Simulation summary

| compound | system | functional | largest oxygen–titanium–sulfur bond angle [deg] |
|---|---|---|---|
| gaseous Ti(OMe)3(SMe)⁺ | doublet, cation of: (methanethiolato)trimethoxotitanium | ωB97X-D3(BJ) | 104 |